Computed values

* Ti$_{2}$W$_{2}$N$_{3}$ in I4/mmm, neutral tungsten self-interstitial, calculated in a cell of 35 atoms: r2SCAN maximum atomic displacement in the host lattice 0.624 Å
* La$_{2}$YIn$_{3}$Te$_{6}$ in C2/m: BEEF-vdW calculated band gap 0.59 eV
* Ag$_{5}$Cu$_{2}$Al$_{7}$ in P-6m2, silicon on the aluminum site (site 1 of 4), Si doping level: 14.3%: optPBE-vdW (remark: doubtful: the cells may differ in a second way, such as a distortion that only some of them made, so their differences needn't come from the stated change) density of states N(E) averaged over approximately E$_{F}$ ± 0.4 eV 0.276 states/eV per atom
* In$_{4}$GaAl$_{2}$As$_{7}$ in R3m, neutral arsenic-on-indium antisite defect (site 2 of 4), 42-atom host supercell, chemical potentials taken from the elemental phases: PBEsol E$_{form}$ 1.54 eV
* Ba$_{2}$Cu$_{2}$Cd$_{2}$S$_{5}$ in C2/m: MACE-MPA-0 (machine-learned potential) (remark: without LO-TO splitting) top zone-centre optical mode 273 1/cm
* tetragonal BaO$_{2}$, (100) face, 9.4 Å thin film: HSE06 CBM depth below vacuum 1.35 eV
* CaMg$_{2}$Co$_{9}$ in C2/m: PBEsol unit-cell edge length a 8.357 Å, b 4.825 Å, unit cell dimension c 8.222 Å
* SrZrCu$_{10}$ in Pmmm, zinc on the copper site (site 2 of 5), sublattice concentration 1/20: MACE-MPA-0 (machine-learned potential) substitution energy -0.22 eV
* Na$_{2}$PdCl$_{6}$, neutral sodium-on-palladium antisite defect in a sheet, calculated in a cell of 36 atoms: PBEsol workfunction 7.54 eV
* VSnO4 in I41md: r2SCAN net magnetization 0.17 Bohr magnetons per atom
* In in I4/mmm, substitutional bismuth, sublattice concentration 1/32: r2SCAN substitution energy 0.23 eV
* Hf$_{2}$Ta$_{2}$V$_{3}$C$_{7}$ in R3m, nitrogen on the carbon site (site 5 of 7), N doping level: 4.76%: r2SCAN density of states N(E) averaged over approximately E$_{F}$ ± 0.4 eV 0.333 states/eV per atom
* SrHOI in P6$_{3}$mc: HSE06 calculated largest eigenvalue gap in the neighborhood of the Fermi level 4.569 eV, calculated energy separation between the highest filled and lowest empty states 4.569 eV
* Sc$_{2}$TiAs$_{3}$ in I4/mmm, (110) face, 10.6 Å thin film: r²SCAN+rVV10 workfunction 4.01 eV
* Gd$_{3}$InO$_{6}$ in Cmc2$_{1}$, neutral indium-on-gadolinium antisite defect (site 1 of 2), calculated in a cell of 40 atoms: PBEsol net spin magnetic moment per cell 77 μB, highest spin moment of any atom 6.866 μB
* Cu$_{3}$AsSe$_{4}$ in Pmn2$_{1}$, (110) face, 10.1 Å thin film: r2SCAN workfunction 5.53 eV